DFT results

* calcium ferrite-type SrSc₂O₄, strontium-on-scandium antisite, site 4c at 0.07 0.25 0.39: r2SCAN with HSE06 band edges (remark: further charges may be stable) E_ZPL (electron capture, initial charge 0) 4.13 eV, relaxation energy for electron capture in charge state 0 0.88 eV, mean phonon energy of the q → q − 1 electron-capture transition with q = 0 60 meV, S (Huang–Rhys, lower bound) for e⁻ capture at q = 0 14.8, classical electron capture barrier ΔEb (initial charge 0) 2.99 eV, PL band maximum ħω_max for radiative capture of a CBM electron in charge state 0 3.25 eV
* SrGa₂Ge₂O₈ [No. 14], gallium vacancy, site 4e at 0.43 0.08 0.73: r2SCAN with HSE06 band edges (remark: further charges may be stable) transition level (3-/-) above Ev 3.14 eV, transition level (3-/-) below Ec 2.01 eV
* BiIn2Se4 [P4/nnc], I on Se's site: r2SCAN+rVV10 with HSE06 band edges (remark: further charges may be stable) transition level (-/+) above Ev 1.84 eV, transition level (-/+) below Ec 0.46 eV
* ZrSe₂ [No. 164]: HSE theoretical band gap of the monolayer 1.18 eV